Simulation summary

HSE06 hybrid DFT gives SrBa2PbTe4 (P2/m, no. 10) a calculated band gap of 2.63 eV.